Calculations on an aluminum-on-germanium substitution (Al(Ge)) in VGe3 (Pm-3n, cubic) (1 out of 24) with SevenNet-0 (machine-learned potential) yield a substitution energy of -0.6 eV.
With PBE+D3(BJ), we obtain for S substituting for I in AgO4I (I-42m) (1 in 4) a substitution energy of -4.2 eV.
Calculations on a zinc-on-gallium substitution (ZnGa) in Al3GaAs4 (P-43m, cubic) (1 out of 4) with PET-MAD-S 1.6+D3(BJ) (machine-learned potential) yield a substitution energy of 0.6 eV.
With PET-OMat-S (machine-learned potential), we obtain for an antimony-on-tungsten substitution (SbW) in TaWS4 (P-6m2, hexagonal) (1 out of 4) (remark: doubtful: it includes the strain energy of another functional's geometry) a substitution energy of 4.6 eV.